Simulation summary

Q: What does HISS give for a vacant N site near the interface of SiO2 on both polar faces of GaN (5.9 Å into the GaN from interface 2, the N face, (000-1), of GaN against SiO2) (remark: one site in one model; an unsure charge correction; the same calculation in HSE06 missed its lab check)?
A: The defect transition level (+3/+1) above EV of GaN is 0.98 eV.

Q: What does DFT-HSE06 give for an N vacancy near the interface of Al2O3 on GaN(0001) (4.1 Å into the GaN from interface 1, the Ga face, (0001), of GaN against Al2O3) (remark: one site in one model; this method missed its lab check)?
A: The defect transition level (+3/+1) above EV of GaN is 0.49 eV, the defect transition level (+1/0) above EV of GaN is 2.95 eV and the defect transition level (0/-1) above EV of GaN is 3.02 eV.

Q: What does DFT-r2SCAN give for V_N near the interface of coherently strained Al0.5Ga0.5N on GaN(0001) (6.1 Å into the Al0.5Ga0.5N from interface 1, the Ga face, (0001), of GaN against Al0.5Ga0.5N, at a site bonded to 2 Al + 2 Ga) (remark: one site in one model; one charge is only metastable; the same calculation in HSE06 missed its lab check)?
A: The defect transition level (+3/+2) above EV of GaN is -0.03 eV, the defect transition level (+3/+1) above EV of GaN is -0.02 eV, the defect transition level (+2/+1) above EV of GaN is -0.02 eV, the defect transition level (+1/0) above EV of GaN is 2.63 eV and the defect transition level (0/-1) above EV of GaN is 3.02 eV.

Task: estimate the TASK result for a Ga vacancy near the interface between HfO2 and GaN(0001) (4.2 Å into the GaN from interface 2, the N face, (000-1), of GaN against HfO2, at a site bonded to 4 N) (remark: one site in one model; one charge is only metastable; the defect moves or rebonds away from this site; includes a wider rearrangement of the stack; not converged with the cell's size; the same calculation in HSE06 missed its lab check).
Answer: defect transition level (+4/+3) above EV of GaN -0.03 eV

Task: estimate the HISS result for an O vacancy near the interface of Al2SiO5 on GaN(0001) (3.7 Å into the amorphous Al2SiO5 from interface 2, the N face, (000-1), of GaN against Al2SiO5, at a site bonded to 1 Al + 1 Si) (remark: one site in one model; a metastable level in HSE06; includes a wider rearrangement of the stack; not converged with the cell's size; the same calculation in HSE06 missed its lab check).
Answer: defect transition level (+1/0) above EV of GaN 3.31 eV

Task: estimate the DFT-r2SCAN result for C on N's site near the interface of Si3N4 on the polar faces of GaN (3.9 Å into the GaN from interface 1, the Ga face, (0001), of GaN against Si3N4) (remark: one site in one model; the same calculation in HSE06 missed its lab check).
Answer: defect transition level (0/-1) above EV of GaN 0.51 eV

Task: estimate the DFT-r2SCAN result for Ga vacancy near the pseudomorphic Al0.25Ga0.75N/GaN(0001) interface (4.2 Å into the GaN from interface 2, the N face, (000-1), of GaN against Al0.25Ga0.75N, at a site bonded to 4 N) (remark: one site in one model; a metastable level in HSE06; a broken-symmetry spin state; the same calculation in HSE06 missed its lab check).
Answer: defect transition level (+1/0) above EV of GaN 0.06 eV